We ran transition-state theory on r²SCAN+rVV10 (no better than guessing on published processes) on the initial uptake of tricarbonyl(trimethylenemethane)ruthenium with no inhibitor on uncovered Ru(0001) vs. GaN(0001) with fractional coverages of 0.75 for OH and 0.25 for H2O on the outermost Ga sites (precursor at 10 Pa) (remark: this method missed its lab check on sticking probabilities; first steps on ideal surfaces, not a film's selectivity; the limits are for a further step that takes 1 s or no time; the slab has a lower form; this approach missed its lab check on selectivity; uptake on Ru(0001) may be too high) and found that its lower limit of log10 of the uptake-rate ratio Ru(0001)/GaN at 150 °C is 14.5, its lower limit of log10 of the uptake-rate ratio Ru(0001)/GaN at 250 °C is 12.7, its lower limit of log10 of the uptake-rate ratio Ru(0001)/GaN at 350 °C is 11.4, its upper estimate of log10 of the uptake rate on Ru(0001) relative to GaN at 150 °C is 18.4, its upper estimate of log10 of the uptake rate on Ru(0001) relative to GaN at 250 °C is 16.1 and its upper estimate of log10 of the uptake rate on Ru(0001) relative to GaN at 350 °C is 14.1.